Calculated properties

## O-covered Mo(110) (0.50 ML, threefold sites, 2×1), Cl atom (bonded to 3 Mo of the surface) of reacted HfCl4 (split into Cl3Hf (on Mo and O) and Cl (on Mo)), areal coverage of 0.89 per square nanometer
PBEsol ΔSCF on r²SCAN+rVV10 geometries results
remark: its lab check passed, but had no case like this; other products may be lower
EB(Cl 2p3/2) (EF = 0, calibrated to one experimental line): 198.95 eV